the intermediate in the aqueous cleavage of the Si-N bond of Si(NHSiH3)2F-NHSiH3 (a cluster model of silicon nitride) by HCl, 3 further explicit waters, etchant at 1 mol/L, its parts already together, associative path; at this point: adduct
functional: B3LYP-D4/C-PCM
Si-N distance (bond to the leaving group): 1.848 Å
Si-Cl distance (new bond): 2.411 Å
angle between the new bond and the bond to the leaving group: 87 degrees

the third intermediate in the aqueous cleavage of the Si-N bond of Si(NH2)F2-N(SiH3)2 (a cluster model of silicon nitride) by acid hydrolysis with H3O⁺, 3 further explicit waters, etchant at 1 mol/L, associative path; at this point: adduct
functional: B3LYP-D4/C-PCM
Si-N distance (bond to the leaving group): 1.946 Å
Si-O distance (new bond): 1.614 Å
angle between the new bond and the bond to the leaving group: 97 degrees

the second transition state in the aqueous cleavage of the Si-N bond of Si(NHSiH3)2F-NHSiH3 (a cluster model of silicon nitride) by H2F3⁻, 3 further explicit waters, etchant at 1 mol/L, associative path; at this point: 4 H transfers
functional: B3LYP-D4/C-PCM
Si-N distance (bond to the leaving group): 1.729 Å
magnitude of the imaginary frequency: 923 cm-1

first transition state in the aqueous cleavage of the Si-N bond of Si(OH)-NH at a corner of the cage Si4(NH)6, whose other corners bear H (a cluster model of silicon nitride) by HF, 3 further explicit waters, etchant at 1 mol/L, associative path; at this point: Si-F forms
functional: B3LYP-D4/C-PCM
Si-N distance (bond to the leaving group): 1.890 Å
magnitude of the imaginary frequency: 106 cm-1
Si-F distance (forming bond): 2.507 Å
angle between the forming bond and the bond to the leaving group: 178 degrees

fourth intermediate in the aqueous cleavage of the Si-N bond of Si(NH2)3-N(CH3)SiH3 (a cluster model of SiCN) by acid hydrolysis with H3O⁺, 3 further explicit waters, etchant at 1 mol/L, associative path; at this point: adduct
functional: B3LYP-D4/C-PCM
Si-N distance (bond to the leaving group): 1.802 Å

first transition state for Si-N bond cleavage in the silicon nitride cluster model Si(NH2)3-NHSiH3 by H3PO4 in water, 3 further explicit waters, etchant at 1 mol/L, associative path; at this point: Si-O forms
functional: B3LYP-D4/C-PCM
Si-N distance (bond to the leaving group): 1.708 Å
magnitude of the imaginary frequency: 81 cm-1
Si-O distance (forming bond): 2.310 Å
angle between the forming bond and the bond to the leaving group: 76 degrees

first-formed intermediate en route to Si-N bond rupture when HF attacks Si(NH2)2F-NHSiH3 (a cluster representing silicon nitride) in water, 4 further explicit waters, etchant at 1 mol/L, associative path; at this point: adduct
functional: B3LYP-D4/C-PCM
Si-N distance (bond to the leaving group): 1.724 Å

first transition state for Si-N bond cleavage in the silicon nitride cluster model Si(NHSiH3)2(NH2)-NH2 by HF in water, 3 further explicit waters, etchant at 1 mol/L, associative path; at this point: Si-F forms
functional: B3LYP-D4/C-PCM
Si-N distance (bond to the leaving group): 1.714 Å
magnitude of the imaginary frequency: 93 cm-1
Si-F distance (forming bond): 2.439 Å
angle between the forming bond and the bond to the leaving group: 78 degrees

first intermediate in the wet etching of silicon nitride by H2F3⁻(aq), modeled as Si-N bond breaking in the Si(NH2)2(OH)-NHSiH3 cluster, 3 further explicit waters, etchant at 1 mol/L, associative path; at this point: adduct
functional: B3LYP-D4/C-PCM
Si-N distance (bond to the leaving group): 1.737 Å
Si-F distance (new bond): 1.727 Å
angle between the new bond and the bond to the leaving group: 91 degrees

the second intermediate in the aqueous cleavage of the Si-N bond of SiF3-N(SiH3)2 (a cluster model of silicon nitride) by H2SO4, 3 further explicit waters, etchant at 1 mol/L, its parts already together, associative path; at this point: adduct
functional: B3LYP-D4/C-PCM
Si-N distance (bond to the leaving group): 1.850 Å
Si-O distance (new bond): 1.691 Å
angle between the new bond and the bond to the leaving group: 117 degrees

second intermediate in the aqueous cleavage of the Si-N bond of Si(NHSiH3)2F-NHSiH3 (a cluster model of silicon nitride) by HF2⁻ with NH4⁺, 3 further explicit waters, etchant at 1 mol/L, its parts already together, associative path; at this point: adduct
functional: B3LYP-D4/C-PCM
Si-N distance (bond to the leaving group): 1.859 Å

third transition state of H3PO4-aided water attack on the silicon nitride model cluster Si(NH2)2F-NH2 in aqueous solution (Si–N cleavage pathway), 3 further explicit waters, etchant at 1 mol/L, associative path; at this point: 2 H transfers
functional: B3LYP-D4/C-PCM
Si-N distance (bond to the leaving group): 1.946 Å
magnitude of the imaginary frequency: 954 cm-1

first intermediate in the wet etching of silicon nitride by OH⁻(aq), modeled as Si-N bond breaking in the Si(NH2)F2-NHSiH3 cluster, 3 further explicit waters, etchant at 1 mol/L, associative path; at this point: adduct
functional: B3LYP-D4/C-PCM
Si-N distance (bond to the leaving group): 1.736 Å
Si-O distance (new bond): 1.700 Å
angle between the new bond and the bond to the leaving group: 119 degrees

solute Si(OH)3-NHBH2 in liquid H2O, initial state, bond at the dash not yet attacked
functional: B3LYP-D4/C-PCM
Si-N distance (bond to the leaving group): 1.727 Å

gaseous Si(NMe2)3(StBu)
functional: PBE0-D3(BJ)
Si-N distance (centre to ligand): 1.719 Å
Si-S distance (centre to ligand): 2.150 Å
intrinsic atomic orbital charge on the central Si: 1.30 e
Bader charge on the central Si: 3.05 e

the first intermediate in the aqueous cleavage of the Si-N bond of Si(NH2)3-NHSi(CH3)3 (a cluster model of SiCN) by F⁻, 3 further explicit waters, etchant at 1 mol/L, associative path; at this point: adduct
functional: B3LYP-D4/C-PCM
Si-N distance (bond to the leaving group): 1.757 Å
Si-F distance (new bond): 1.786 Å
angle between the new bond and the bond to the leaving group: 88 degrees